compound  symmetry  case  functional  result
PtAl35N36  P3m1  -  DFT (r2SCAN)  density 3.61 g/cm³; energy above competing phases 64 meV/atom; cohesive energy 5.74 eV/atom
Li2MnN2  Ibam  -  r2SCAN, for its lowest face  surface energy 0.75 J/m²; ionisation energy of the face 3.08 eV
YMoO3  Pnma  (121) surface  the study of adsorption in HSE06+D4 (starting from r2SCAN's structures)  adsorption energy of H by HSE06+D4 -1.28 eV
Zn2GeO4  P4_122  neutral O vacancy, O-rich  DFT (r2SCAN)  defect formation energy 4.83 eV